Calculated properties

DFT-PBEsol gives neutral antisite Ga on the As sublattice (site 1 of 6) in GaAl₅As₆ (P3m1) (48-atom supercell, elemental reference states) (remark: doubtful: it includes the strain energy of another functional's geometry) an energy of formation of 2.58 eV.

PBE+D3(BJ) predicts that a neutral Nb vacancy in VNbSe4 (P-6m2) (24-atom cell, from the pure elements) has an energy of formation of 4.41 eV.